Computed values

r2SCAN+rVV10 run on non-crystalline GeSe2, reaction Ge-Se + HCl → Ge-Cl + H-Se of one molecule with one Ge-Se bond, after reaction, site: 2.4 Å Ge–Se bond selected for low product energy, Ge coordinated by 4 Se, leaving Se by 2 Ge, angle to the bond 79° (remark: a learned potential made the glass) finished: internuclear distance r between the attacked germanium and the leaving selenium = 4.57 angstrom, interatomic distance from the attacked Ge center to the Cl of the reacting molecule = 2.17 angstrom, distance between the Cl of the molecule and the transferred H = 3.14 angstrom, separation between the departing selenium and the hydrogen being transferred = 1.48 angstrom